According to CAM-B3LYP, thallium-site lead (site 1 of 2) in ordered Cs0.5Rb0.5TlI2 (P2/m) (1 of 8 replaced) has a computed ε(lowest unoccupied) − ε(highest occupied) of 3.817 eV, a M_tot per cell of 1 Bohr magnetons and a maximum spin magnetic moment on a single atom of 0.558 Bohr magnetons.
According to PET-OMat-S (machine-learned potential), potassium-site calcium in K2HfTaO6 (Fm-3m) (1 of 8 replaced) has a ΔE_sub of -4.0 eV.
At the HSE06 level, the Mg6ZnIn2 (10-10) surface (P-62m) (21.0 Å thick) (remark: doubtful) shows a DOS near EF (about ±0.2 eV) of 0.337 states/eV per atom.
According to PET-OMAD-S (machine-learned potential), the Ti2PtCuAl2 (11-20) surface (P-6m2) (4.3 Å thick) has a surface formation energy of 1.8 J/m2.
At the PBEsol level, the CsAuTe2Se (100) surface (C2/c) (9.7 Å thick) shows an IP of 4.5 eV.
At the PBEsol level, the BaCuSn (010) surface (C2/m) (8.7 Å thick) shows a DOS near EF (about ±0.2 eV) of 0.518 states/eV per atom.
At the HSE06 level, the (010) surface of BeZnS2 (Pmn21) (7.2 Å film) shows an average nearest-neighbor distance of 2.138 Å, a film thickness (nucleus to nucleus) of 5.540 Å and a minimum distance between any two atoms of 2.071 Å.
According to MS0, uranium oxyselenide (UOSe) (P4/nmm) has a magnetization M of 0.7 μB per atom.
According to AM05, a neutral Hf vacancy in HfAg3S4 (P-43m) (32-atom cell, from the pure elements) (remark: doubtful: it includes the strain energy of another functional's geometry) has an energy of formation of 7.9 eV.
At the r2SCAN level, Cs4TlCl5 (I4) shows a V/N of 41 Å³/atom.
According to PBEsol, neutral hydrogen at an interstitial site in RuCoCu2Al6 (P3m1) (30-atom supercell, elemental reference states) has an energy of formation of -0.1 eV.
At the HSE06 level, LaYO4 (Cm) shows a computed band-gap energy of 5.5 eV.
According to PET-OMAD-S (machine-learned potential), Li4Sr2AsPH2 (Amm2) has a Voigt–Reuss–Hill shear modulus of 30.92 GPa, a Hill-averaged Young's modulus of 73.50 GPa, a maximum phonon frequency at Γ (simulation cell) of 1001 1/cm, a ΔH_mix relative to Li2SrAsH (Cmcm) and Li2SrPH (Cmcm) of 1.394 meV atom⁻¹, a ν (Hill average) of 0.188 and a longitudinal sound speed in the polycrystalline material of 5.059 km/s.
According to HSE06, the AgCd2AlO4 (100) surface (I-42m) (5.1 Å thick) has a computed Eg^dir of 2.070 eV.
At the PBEsol+DMFT level, MnIr4 (I4/m) (remark: not the ground state) shows a highest long-lived on-site d-electron moment in the paramagnetic (PM) phase of 2.838 Bohr magnetons and a largest unscreened (instantaneous) d-shell local moment of 3.218 Bohr magnetons.
At the HSE06 level, the La2NBi (100) surface (P4/nmm) (4.8 Å thick) shows a computed Eg^dir of 1.133 eV.
At the PBEsol level, the SrNi2ZnF8 (010) surface (Cmmm) (10.5 Å thick) shows an IP of 5.6 eV.
According to HSE06, a 2D slab of molybdenum dichloride dioxide (MoO2Cl2) has a lattice constant a of 3.972 Å, a unit cell dimension b of 7.798 Å and a thickness t measured between outermost atomic centres of 4.426 Å.
According to PBEsol, a (110) film of ScZrPtPd (about 9 Å thick) has a DOS near EF (about ±0.2 eV) of 0.953 states/eV per atom.
At the r²SCAN+rVV10 level, yttrium-site cerium in ThSi2-type yttrium disilicide (1 of 10 replaced) shows a DOS near EF (about ±0.4 eV) of 0.555 states/eV per atom.
According to rSCAN, MgCd4BeS3Te3 (Cm) (remark: doubtful: it includes the strain energy of another functional's geometry) has an E_f of -0.8 eV atom⁻¹.
According to SevenNet-0 (machine-learned potential), the Y3NiGa3Sn2 (10-10) surface (P-62m) (12.4 Å thick) has a surface formation energy of 0.8 J/m2.
At the HSE12 level, SrSeO3 (P21/m) shows a computed Eg^dir of 5.525 eV.
At the r2SCAN level, the SrAl2Ge2O8 (10-11) surface (P-3) (11.9 Å thick) shows a conduction band minimum below the vacuum level of 3.6 eV.
At the PBEsol level, a neutral Fe vacancy (site 2 of 4) in Hf3MoFe8 (Cm) (36-atom cell) shows a mean outward NN displacement Δr around the defect of -0.020 Å and a maximum atomic displacement in the host lattice of 0.040 Å.
According to PBEsol, silver-site nickel in NaAg3S2 (Fd-3m) (1 of 12 replaced) has a computed ε(lowest unoccupied) − ε(highest occupied) of 0.000 eV.
At the r²SCAN+rVV10 level, Pt4Cu2Al9 (P-1) shows a DOS near EF (about ±0.4 eV) of 0.203 states/eV per atom.
According to PET-OMat-S (machine-learned potential), a neutral Sn-on-Cr antisite in Cr4SnSe8 (F-43m) (26-atom cell, from the pure elements) has an energy of formation of 0.5 eV.
At the r2SCAN level, a neutral gallium-on-scandium antisite defect in Sc3FeGa3Sn2 (P-62m) (27 atoms/cell) shows a maximum atomic displacement in the host lattice of 0.066 Å.
According to HSE06, the (100) surface of LaPdSi (I41md) (8.5 Å film) has a work function of 3.2 eV.
According to r2SCAN, aluminum-site cadmium in MgTi2Ir2Co2Al (P-4m2) (1 of 4 replaced) has a DOS near EF (about ±0.4 eV) of 0.348 states/eV per atom, a degree of spin polarisation around EF of 44.00 %, a M_tot per cell of 3.207 Bohr magnetons and a maximum spin magnetic moment on a single atom of 1.120 Bohr magnetons.
At the r2SCAN level, the Cr3Pd7 (100) surface (C2/m) (13.5 Å thick) (remark: not the ground state) shows an average nearest-neighbor distance of 2.640 Å, a film thickness (nucleus to nucleus) of 12.01 Å and a minimum distance between any two atoms of 2.594 Å.